{"formula": "antimonselite (antimony selenide)", "case": "interstitial Pd (Pd_{i})", "xc": "r2SCAN+rVV10", "d_min(Pd–Sb), q = +4 [Å]": 2.55, "d_min(Pd–Se), q = +2 [Å]": 2.50, "d_min(Pd–Se), q = 0 [Å]": 2.45, "d_min(Pd–Se), q = -2 [Å]": 2.54}
{"formula": "AlGaSb2", "sg": "P-4m2", "case": "Pd incorporated on the Ga sublattice (Pd_{Ga}), chemically ordered alloy", "xc": "r2SCAN+rVV10", "remark": "this charge state isn't settled", "d_min(Pd–Sb), q = -1 [Å]": 2.58, "off-centre displacement of the Pd atom at charge -1 [Å]": 0.01}
{"formula": "indium antimonide-I", "case": "Pd incorporated on the In sublattice (Pd_{In})", "xc": "DD-RSH-CAM", "d_min(Pd–Sb), q = 0 [Å]": 2.59, "off-centre displacement of the Pd atom at charge 0 [Å]": 0.01}